Calculated properties

DFT (PBEsol) run on monoclinic WAlO4(110) surface (C2/m), d_slab = 14.5 Å finished: E_vac − E_CBM = 4.6 eV
r²SCAN+D3(BJ)-ATM run on triclinic Ir6Cu6Al11Ga (P1), intermediate defect pair finished: mean density of states in a window of roughly ±0.4 eV centred on EF = 0.086 states/eV per atom